Within r²SCAN+U, CrAsO4 [P21/c] is found to have a net magnetization of 0.00 μB/atom.
RhTlK2F6 [Pc] was studied in PBEsol, where its net magnetization equals 0.00 μB/atom.
Ti5Ge3C [P6_3/mcm] was studied in r²SCAN, where its net magnetization equals 0.00 μB/atom.
Within r²SCAN, ReMnRa2O6 [P-3m1] is found to have a net magnetization of 0.00 μB/atom.